Simulation summary

The (11-20) surface of V2CSi in R-3m (5.7 Å film) was studied in DFT (PBEsol), where its work function equals 3.93 eV.